Calculated properties

Calculations on the complex formed by aluminum replacing silicon and aluminum replacing silicon in quartz (silica) in #154 (charge -1, spin 1/2, about C1 symmetry, nucleus: O with 1 Si at 1.58 Å and 1 Al at 1.71 Å, 2.67 Å from the atom with the most spin) with HSE06 yield a ¹⁷O HFC principal value Aii (lowest in magnitude) of -3.72 MHz, a ¹⁷O principal hyperfine coupling constant (middle by magnitude) of -3.92 MHz, a principal component of A(¹⁷O) with the largest absolute value of -26.7 MHz and a core spin-polarisation contribution to A_iso(¹⁷O) of 6.03 MHz. Calculations on C49-titanium disilicide with RPBE + Boltzmann transport (remark: the same calculation in r2SCAN missed its lab check) yield a phonon-limited electrical resistivity along a at 673 K of 37.9 micro-ohm cm, a b-axis phonon-limited resistivity at 673 K of 101 micro-ohm cm, a ρph along the c axis at 673 K of 37.6 micro-ohm cm and a phonon-limited electrical resistivity at 673 K, averaged over directions of 47.7 micro-ohm cm.